DFT results

r2SCAN+rVV10 predicts that a-B-Si-C (18 at.% Si and 15 at.% C, balance B, 2.455 g/cc) (remark: a learned potential made the glass) has a Young's modulus of 251 GPa, a mean coordination of 4.98, a mean bond length of 1.842 Å, a formation energy of 0.297 eV/atom and a pressure of -3.6 GPa. r2SCAN+rVV10 predicts that amorphous C42H29Si29 at 2.321 g/cm³ (remark: a learned potential made the glass) has a Young's modulus of 187 GPa, a mean bond length of 1.869 Å, a formation energy of 0.0533 eV/atom and a pressure of -0.63 GPa. r2SCAN+rVV10 predicts that a-SiNH (atomic ratio Si:N:H = 72:5:23, 2.150 g/cc) (remark: a learned potential made the glass) has a Young's modulus of 85.5 GPa, a mean coordination of 3.93, a mean bond length of 2.282 Å, a formation energy of 0.128 eV/atom and a pressure of 1.9 GPa. r2SCAN+rVV10 gives a-C-Si-N (26 at.% Si and 13 at.% N, balance C, 2.732 g/cc) (remark: a learned potential made the glass) a Young's modulus of 271 GPa, a mean coordination of 3.44, a mean bond length of 1.680 Å, a formation energy of 0.168 eV/atom and a pressure of 1.5 GPa.